{"compound": "low-density amorphous InGaZnO4 (5.24 g/cm³)", "system": "In atom (bonded to 6 O; to 5 O without the defect; 3.13 Å from the defect) at interstitial H (charge -1; as a hydroxyl; nearest metals Ga at 2.5 Å, In at 2.6 Å, In at 2.8 Å, In at 2.8 Å and In at 3.1 Å)", "method": "r2SCAN meta-GGA", "remark": "such values missed their lab check, which had only other elements; a learned potential made the glass; metals trap two of the electrons, and in HSE06 such forms are almost never as stable as charge +1", "quadrupole coupling constant C_Q of ¹¹⁵In [MHz]": 217, "η (EFG)": 0.83}